First-principles data

When GaTaMn2 (Fm-3m) is calculated with r2SCAN, the formation energy is -0.15 eV atom⁻¹.
When Bi2PbS4 (C2/m) is calculated with r2SCAN+rVV10, the formation energy is -0.50 eV atom⁻¹.
We ran r2SCAN on BaTh(BO3)2 (R-3c) and found that its formation energy is -3.24 eV atom⁻¹.
We ran r2SCAN on HgK4As2 (R-3m) and found that its formation energy is -0.57 eV atom⁻¹.
We ran r2SCAN on VCoNi (Imm2) (no spin) and found that its formation energy is -0.04 eV atom⁻¹.
When UTh3Sb5 (P6_3/mcm) is calculated with r2SCAN+rVV10, the formation energy is -0.92 eV atom⁻¹.
When elpasolite AlKRb2F6 (Fm-3m) is calculated with PBE, the formation energy is -3.16 eV atom⁻¹.
We ran r2SCAN+U on V2OF5 (C2) and found that its formation energy is -3.02 eV atom⁻¹.